Calculated properties

non-crystalline In–Ga–Zn oxide with [In]:[Ga]:[Zn] = 4:1:1, O atom (neighbours Ga at 1.93 Å (which has 4 O), In at 2.11 Å (5 O), In at 2.13 Å (5 O), In at 2.24 Å (6 O)), defect-free quenched configuration #5, spectral broadening 1 eV, measured ZnO peak used as the energy calibration standard
functional: r2SCAN with a full core hole
remark: such values missed their lab check; a learned potential made the glass
O K-edge absorption onset at a cross section of 0.25 Mb: 531.72 eV
O K-edge absorption centroid position in the 528–548 eV window: 538.86 eV
position of the 1st of 5 absorption peaks at the O K edge: 534.1 eV
photon energy of O K-edge absorption peak 2 of 5: 536.6 eV
E_peak (O K-edge absorption, peak 3 of 5): 539.0 eV
O K-edge XAS peak position (4th of 5 peaks): 544.2 eV

P solute in the Σ19 (331)/[1-10] symmetrical tilt grain boundary of fcc Cu, Cu substitutional site, 1.1 Å off the boundary plane, 1 solute/1.11 nm²
functional: r²SCAN
remark: this method missed its lab check
segregation energy relative to a substitutional site in bulk Cu (negative = favorable segregation): -0.43 eV

(100) LiF, ligand transfer F* + SiCl4 → Cl* + SiFCl3, which hands Cl to a top Li atom (originally bonded to 5 F), 1.18 nm² supercell
functional: rev-vdW-DF2//r2SCAN+rVV10
remark: not checked against measurements
adsorption energy of the unreacted molecule (negative = exothermic): -0.30 eV
energy of the separated products relative to the separated reactants: -0.12 eV
ΔE_rxn (separated reactants → adsorbed products, before desorption): -0.41 eV
desorption energy of the gaseous reaction product: 0.29 eV

Ru(0001) slab with H adatoms in threefold fcc sites at full monolayer coverage, Cl atom (bonded to Si; one of 2 alike) of intact adsorbed SiCl2, adsorbed at a surface density of 0.99 × 10¹⁴ per cm²
functional: PBEsol ΔSCF on r2SCAN+rVV10 geometries
remark: its lab check passed, but had no case like this; a bond of the surface opens
Cl 2p3/2 BE (vs. E_F, one-point calibration to experiment): 198.87 eV

GaAlSb2 (P-4m2), Na on Ga's site, an ordered alloy
functional: r2SCAN+rVV10 with HSE06 band edges
remark: spin-orbit coupling matters here, and is left out
(-2/-1) defect level above the top of the valence band: 0.39 eV
(-2/-1) defect level below the bottom of the conduction band: 0.70 eV

α-cristobalite SiO2(101) with 4.9 single silanols per nm², loss peak (mostly the O-H stretch of weakly hydrogen-bonded OH bonded to Si; the higher in wavenumber of 2 such) in the infrared difference spectrum (after less before, reacting groups only, field normal to the surface, 20 cm-1 line width) of the step O-H* + SiMe2(NMe2)2 → O-SiMe2(NMe2)* + HNMe2, 1.6 nm² cell
functional: r2SCAN+rVV10
remark: such values missed their lab check in r2SCAN+rVV10; the product may have lower forms
harmonic frequency: 3773 1/cm

gaseous BrNO, name: nitrosyl bromide
functional: binary-encounter-Bethe (BEB) theory on G0W0 levels//ωB97X-D3(BJ)
remark: not checked against measurements
incident electron energy at maximum ionization cross section: 72 eV

4H-silicon carbide, (Mg_{Si}–F_{i}) defect complex, at the h site of Si, total magnetic moment 1 μ_B for q = -2 and 0 μ_B for q = -3
functional: HISS
remark: one charge is never the lowest (negative U); the pair isn't bound at some charges; such values missed their lab check
emission linewidth at 0 K for hole capture by the -3 charge state: 0.46 eV